Computed values

At the LAK ΔSCF on r2SCAN geometries level, a Ga atom (with a share of the trapped electrons; neighbours O at 1.85, 2.04 and 2.09 Å; nearest metal Zn at 2.61 Å; 1.56 Å from the defect) at an O vacancy holding one H (charge -1; as H on metal; the missing O was bonded to 2 Ga and 1 Zn; nearest metals Ga at 1.6 Å, Zn at 1.7 Å, Ga at 2.1 Å, Ga at 3.1 Å and Zn at 3.5 Å) in a-InGaZnO4 (cooling rate 3 K/ps) (remark: not checked against measurements; a learned potential made the glass; it may ionize in a larger cell; metals trap two of the electrons, and in HSE06 such forms are almost never as stable as charge +1; without the cell's charged background, about 0.2 eV higher per unit of positive charge) shows a Ga 2p XPS binding energy shift vs. the mean over Ga atoms in the defect-free film of -0.57 eV.
At the HSE06 ΔSCF on r2SCAN geometries level, a F–H defect pair (F_{O}–H_{i}) in β-gallium oxide (C2/m) (charge 0, on the O site with 3 Ga at 1.84 to 1.94 Å, atom: Ga with 1 H at 1.61 Å, 3 O at 1.86 to 1.89 Å and 1 F at 2.08 Å, 1.6 Å from the defect) (remark: such values missed their lab check, which had only other elements) shows a Ga 2p binding energy shift with respect to the corresponding site in the pristine bulk of -0.22 eV and a Ga 2p XPS chemical shift vs. the mean of all gallium sites in the defect-free crystal of -0.18 eV.